{"formula": "amorphous SiO2 with 4.1 OH/nm²", "case": "reaction O-H* + Mo(NMe2)4 → O-Mo(NMe2)3* + HNMe2 (Mo(NMe2)4 = tetrakis(dimethylamido)molybdenum) at a full inhibitor layer of (dimethylamino)trimethylsilane (bound by SiMe3(NMe2) + H* → SiC3H9* + C2H7N; 2.8 per nm²), in-plane cell area 1.45 nm², pressure of the gas 10 Pa", "xc": "transition-state theory on HSE06-D3(BJ)//r²SCAN+rVV10", "remark": "not checked against measurements; from a constrained structure, not a true saddle; one patch of a glass that a learned potential made; the slab has a lower form; with estimated vibrations", "Arrhenius parameter Ea for the rate constant from the adsorbed state at 250 °C [eV]": 2.69, "log10 of the rate constant from the adsorbed state in s⁻¹ at 250 °C": -16.1, "log10 of the rate constant of the reverse reaction in s⁻¹ at 250 °C": 6.5, "log10 of the reactive sticking coefficient at 250 °C": -30.2}
{"formula": "monoclinic hafnium oxide", "sg": "P2_1/c", "case": "C replacing Hf, q = 0, C displaced into an interstitial–vacancy-like geometry, n_def = 1 × 10²⁰ cm⁻³, isotropic average", "xc": "r²SCAN + T-matrix and Boltzmann transport", "remark": "this method missed its lab check; the host's anharmonic force constants fit less well than usual", "κph at T = 200 K [W m⁻¹ K⁻¹]": 13.1, "κph at T = 400 K [W m⁻¹ K⁻¹]": 7.48, "κph at T = 600 K [W m⁻¹ K⁻¹]": 5.42}
{"formula": "3C-silicon carbide", "sg": "F-43m", "case": "interstitial Fe atom, charge +2, defect conc. 1E20 cm-3, w/o free-carrier scattering", "xc": "PBEsol (partly with r²SCAN force constants) + T-matrix and Boltzmann transport", "remark": "the same calculation in r2SCAN missed its lab check on dopants that give free carriers; the defect's scattering is probably a little low; may not be converged in the phonon mesh", "κph at T = 200 K [W m⁻¹ K⁻¹]": 351, "κph at T = 400 K [W m⁻¹ K⁻¹]": 183, "κph at T = 600 K [W m⁻¹ K⁻¹]": 128}
{"formula": "bare Cu(111)", "case": "reaction [I]* + HfCp(NMe2)3 → NMe2* + [I]Hf(C5H5)(NMe2)2 (HfCp(NMe2)3 = (cyclopentadienyl)tris(dimethylamido)hafnium) at a full inhibitor layer of iodoethane (bound by EtI → C2H5* + I*; 2.7 per nm²), 1.48 nm² cell", "xc": "r²SCAN+rVV10", "remark": "not checked against measurements", "reaction energy from the separated reactants to the separated products [eV]": 1.16}
{"formula": "hexagonal PbPt", "case": "(10-11)-oriented single crystal, current direction [-12-10], completely diffuse boundary scattering at the surfaces", "xc": "r²SCAN + a Boltzmann size-effect model", "remark": "not checked against measurements; its bulk resistivity comes from a calculation that missed its lab check", "square-wire resistivity at 295 K and 5 nm linewidth [μΩ-cm]": 31.2, "square-wire resistivity at 295 K and 10 nm linewidth [μΩ-cm]": 22.2, "square-wire resistivity at 295 K and 20 nm linewidth [μΩ-cm]": 17.7}
{"formula": "Σ59 (7-13)[11-2] symmetric tilt grain boundary in CsCl-type NiAl", "xc": "r²SCAN", "remark": "not checked against measurements", "grain-boundary energy γGB [J/m2]": 1.327, "Vxs/A [Å]": 0.35}
{"formula": "TiN (titanium nitride)", "sg": "Fm-3m", "case": "Mn replacing N", "xc": "r²SCAN", "remark": "not checked against measurements", "solution energy of Mn relative to bulk Mn and N2 [eV]": 8.20}
{"formula": "H2O + Ge(OH)3(NH2) → NH3 + Ge(OH)4 (in water)", "case": "in pure water, 1 M undissociated molecules, continuum solvation only", "xc": "r²SCAN-D4/SMD//B3LYP-D4", "remark": "checked against only a few measurements", "reaction free energy at 25 °C [kJ/mol]": -26.4}
{"formula": "In-on-Al substitutional defect near the amorphous Al2O3/amorphous InGaZn4O7 heterointerface", "case": "layer: amorphous Al2O3, distance from interface 1: 0.9 Å, bonded atoms: 4 O", "xc": "r²SCAN", "remark": "one site in one model; one charge is only metastable; the glass itself may hold the carrier; not converged with the cell's size; the same calculation in HSE06 missed its lab check", "(+1/0) charge transition level above the VBM of amorphous InGaZn4O7 [eV]": -0.50}
{"formula": "gas-phase reaction HfCl4 + cyclo[OSiH2OSiH2] → Hf(OSiH2OSiH2Cl)Cl3", "case": "second reactant: a molecular model of a siloxane ring of two Si; surface modeled: silica", "xc": "ωB97X-D3(BJ)", "entropy of activation at 298 K and 1 bar (singlet pathway, from separated reactants) [J/(mol K)]": -154.0, "ZPVE term in the enthalpy barrier for the singlet channel with respect to infinitely separated reactants [kJ/mol]": 3.4}
{"formula": "aqueous transformation of the reactants H2O and Y(OH)2(OSi(OH)3)(H2O) into the products Si(OH)4 and Y(OH)3(H2O)", "case": "in pure water, 1 M undissociated molecules, continuum solvation only", "xc": "ωB97M-V/SMD//B3LYP-D4", "remark": "checked against only a few measurements", "reaction free energy at 25 °C [kJ/mol]": 25.5, "electronic reaction energy [kJ/mol]": 57.0}
{"formula": "Pt7Li", "sg": "Fm-3m", "case": "(001)-oriented single crystal, current direction [110], completely diffuse boundary scattering at the surfaces", "xc": "r²SCAN + a Boltzmann size-effect model", "remark": "not checked against measurements; its bulk resistivity comes from a calculation that missed its lab check", "square-wire resistivity at 295 K and 5 nm linewidth [μΩ-cm]": 19.4, "square-wire resistivity at 295 K and 10 nm linewidth [μΩ-cm]": 15.6, "square-wire resistivity at 295 K and 20 nm linewidth [μΩ-cm]": 13.4}